First-principles data

[r2SCAN+rVV10, harmonic] TlAgI2 (thallium silver iodide) [I4/mcm, #140]: one-dimensional root-mean-square displacement of silver at 298 K from dispersion-corrected r2SCAN = 0.211 angstrom
[r2SCAN+rVV10, harmonic] AgScSe2 (silver scandium selenide) [R3m, #160], element: Ag: one-dimensional root-mean-square displacement of silver at 298 K from dispersion-corrected r2SCAN = 0.2 angstrom
[r2SCAN+rVV10, harmonic] Ag3CuI4 (silver copper iodide) [P-43m, #215], element: Ag: one-dimensional root-mean-square displacement of silver at 298 K from dispersion-corrected r2SCAN = 0.246 angstrom